YCd4O(BO3)3(010) surface (Cm, monoclinic), terminated by O over B, from the bulk band edges; DFT (r2SCAN); electron affinity 5.87 eV
monopotassium cyanamide(011) surface (P212121, orthorhombic), terminated by H over NH, from the bulk band edges; r²SCAN+rVV10; ionization potential (IP) 5.04 eV